Simulation summary

Formula & Space group & System & Method & Remark & ΔE_sub [eV] \\
\hline
CsNpCuS3 & Cmcm & Ni substituting for Cu, 1 in 6 & DFT-PBEsol & doubtful & -0.13 \\
Ga6P5As & P31m, No. 157 & Ge at the P position (Ge_{P}) (site 1 of 2), on 1 of 15 sublattice sites & DFT (LDA) & doubtful: it includes the strain energy of another functional's geometry & 1.47 \\
Zr4WZn3 & P4/mmm, No. 123 & Al at the Zn position (Al_{Zn}) (next to 1 W, 5 Zn and 8 Zr), on 1 of 12 sublattice sites & DFT-r2SCAN & - & -0.43 \\
PdPbF6 & R-3, No. 148 & Br at the F position (Br_{F}), on 1 of 24 sublattice sites & SevenNet-0 (machine-learned potential) & - & 1.68 \\
LaCu3Ge2 & P6_3/mmc, No. 194 & Si at the Ge position (Si_{Ge}), on 1 of 12 sublattice sites & r2SCAN+D3(BJ)-ATM & - & -0.03 \\
stannite Ag2CdGeSe4 & I-42m, No. 121 & Hg at the Ag position (Hg_{Ag}), on 1 of 8 sublattice sites & DFT-HSE06 & doubtful: it includes the strain energy of another functional's geometry & 0.92 \\
Sr3Au2Rh2Ge4 & C2/m, No. 12 & Ir at the Rh position (Ir_{Rh}), on 1 of 6 sublattice sites & DFT-r2SCAN & - & 0.25 \\
NiAg11Sn4 & Pmm2 & Au substituting for Ag (site 1 of 7), 1 in 22 & PET-MAD-S 1.6 (machine-learned potential) & - & -0.19 \\
beta-NaFeO2-type zinc germanium nitride & - & Be at the Zn position (Be_{Zn}), on 1 of 8 sublattice sites & DFT-PBEsol & - & -1.30 \\
Y3CuSiS7 & P6_3, No. 173 & Sb at the S position (Sb_{S}) (site 2 of 3), on 1 of 14 sublattice sites & DFT-HSE06 & - & 3.82 \\
Zr5Sn3 & P6_3/mcm, No. 193 & Cd at the Sn position (Cd_{Sn}), on 1 of 12 sublattice sites & DFT-PBEsol & - & 1.64 \\
disilver trioxide & Fdd2, No. 43 & Sc at the Ag position (Sc_{Ag}), on 1 of 12 sublattice sites & SOGGA & doubtful: it includes the strain energy of another functional's geometry & -8.13 \\
U2PN2 & P-3m1 & Sb substituting for P, 1 in 6 & BEEF-vdW & doubtful: it includes the strain energy of another functional's geometry & 1.66 \\
TaNbNi2Al4 & Cm, No. 8 & W at the Ta position (W_{Ta}), on 1 of 4 sublattice sites & DFT-r2SCAN & - & 0.37 \\
Y2ScInN4 & C2/m, No. 12 & Sn at the In position (Sn_{In}), on 1 of 4 sublattice sites & TM & doubtful: it includes the strain energy of another functional's geometry & 0.61 \\
VRh3 & Pm-3m & Mn substituting for Rh, 1 in 24 & r2SCAN+rVV10 & - & 0.14 \\